First-principles data

When SiC (P63mc) is measured, the band gap is 2.86 eV (α (mainly 6H), 298 K).
Task: estimate the HSE06 result for 6H-SiC [P63mc] (started as P63mc).
Answer: calculated band-gap energy 2.94 eV